DFT results

Crystal & Symmetry & Case & Functional & Remark & Result \\
\hline
Al$_{3}$InP$_{4}$ & P$\bar{4}$3m & palladium interstitial defect, an ordered alloy & HSE06 & a lower state may be missing; a further charge may be stable; this method missed its lab check & highest stable charge state 1 e; lowest charge state that is stable 0.00 e \\
luzonite-type AlGa$_{3}$As$_{4}$ & - & barium incorporated on the gallium sublattice, an ordered alloy & DD-RSH-CAM & this method missed its lab check & highest stable charge state 1 e; lowest charge state that is stable -1 e \\
Al8SbAs7 & F-43m & interstitial Ta, an ordered alloy & r2SCAN with HSE06 band edges & a lower state may be missing & highest stable charge state 2 e; lowest charge state that is stable 0.00 e \\
InAs & - & nickel interstitial defect & HSE06 & a lower state may be missing; a further charge may be stable; this method missed its lab check & highest stable charge state 1 e; lowest charge state that is stable 0.00 e \\
baddeleyite (ZrO$_{2}$) & - & erbium incorporated on the zirconium sublattice & r2SCAN with HSE06 band edges & a further charge may be stable; this method missed its lab check & highest stable charge state 1 e; lowest charge state that is stable -1 e \\
Ge4SeS3 & P-1 & interstitial As, an ordered alloy & HSE06 & a lower state may be missing; a further charge may be stable; this method missed its lab check & highest stable charge state 3 e; lowest charge state that is stable -1 e \\
YAG (Al$_{5}$Y$_{3}$O$_{12}$) & Ia$\bar{3}$d & niobium incorporated on the aluminum sublattice, on the 16a site with 6 O neighbours at a mean 1.92 Å & HSE06 & - & highest stable charge state 2 e \\
bixbyite Dy$_{2}$O$_{3}$ & - & rhodium incorporated on the dysprosium sublattice, on the 8a site with 6 O neighbours at a mean 2.28 Å & r2SCAN with HSE06 band edges & the carriers may be the host's own; a charge may not be stable; a further charge may be stable & highest stable charge state 3 e \\
Zn$_{7}$MgSe$_{8}$ & F$\bar{4}$3m & phosphorus incorporated on the zinc sublattice, an ordered alloy, on the 24g site with 4 Se neighbours at a mean 2.46 Å & HSE06 & - & highest stable charge state 3 e; lowest charge state that is stable -1 e \\
zinc-blende BP & F-43m & Ba on B's site & HSE06 & a charge may not be stable; a further charge may be stable; not checked against measurements & highest stable charge state 1 e \\
hexagonal La2O3 & P-3m1 & Mg on La's site & HSE06 & a further charge may be stable; not checked against measurements & highest stable charge state 2 e; lowest charge state that is stable -1 e \\
rhombohedral TiBaO$_{3}$ & R3m & chromium interstitial defect & DD-RSH-CAM & a lower state may be missing; a further charge may be stable; this method missed its lab check & highest stable charge state 6 e; lowest charge state that is stable 0.00 e \\
Al$_{4}$Sb$_{3}$As & P$\bar{4}$3m & silicon incorporated on the arsenic sublattice, an ordered alloy & HSE06 & not checked against measurements & highest stable charge state 0.00 e; lowest charge state that is stable -1 e \\
B-Nb$_{2}$O$_{5}$ & - & gold incorporated on the niobium sublattice & DD-RSH-CAM & a further charge may be stable & highest stable charge state 4 e; lowest charge state that is stable -4 e \\
ZnMgSe$_{2}$ & P$\bar{4}$m2 & lead incorporated on the zinc sublattice, an ordered alloy & r2SCAN+rVV10 with HSE06 band edges & a further charge may be stable & highest stable charge state 2 e; lowest charge state that is stable 0.00 e \\
AlGa$_{7}$As$_{8}$ & F$\bar{4}$3m & rhenium incorporated on the aluminum sublattice, an ordered alloy & r2SCAN with HSE06 band edges & - & highest stable charge state 1 e; lowest charge state that is stable 0.00 e \\